Calculated properties

formula; theory; volume [Å³ per atom]
alpha-Ti3AlC2; r²SCAN; 13